Computed values

[DFT-r2SCAN] CuIr2Nb (I4/mmm): resistivity times mean free path along worst axis = 12.1 ×10⁻¹⁶ Ω m²
[DFT-r2SCAN] GaMnCr (I4mm): mean interband ε2 from 800 to 2500 nm = 32
[DFT-r2SCAN] Pd9CuSb2 (P4/mmm): mean interband ε2 from 800 to 2500 nm = 58
[DFT-HSE06] AuInSnS3 (Cmcm): theoretical least direct gap = 1.41 eV, theoretical band gap with spin-orbit coupling = 1.27 eV, theoretical least direct gap with spin-orbit coupling = 1.37 eV
[DFT-r2SCAN] La2Au3InGa4 (P-4m2): unscreened plasma energy of free electrons = 4.75 eV, least unscreened plasma energy over polarisations = 3.42 eV, lowest plasmon = 12.92 eV, sunlight absorbed by an opaque piece = 41 %, daylight through a 10 nm film = 25 %, width of hyperbolic range = 0.00 eV
[DFT-r2SCAN] Cu2Rh2La3Ge2Si2 (Immm): shear modulus = 63.0 GPa, Young's modulus = 159 GPa, Poisson ratio = 0.26, density = 7.26 g/cm³, hydrostatic bulk modulus = 109 GPa, universal anisotropy index = 0.12
[DFT-r2SCAN] SnNiLa (Pnma): volume = 22.4 Å³/atom
[DFT-r2SCAN] PbScO2F (P4mm): electron effective mass = 0.39 m_e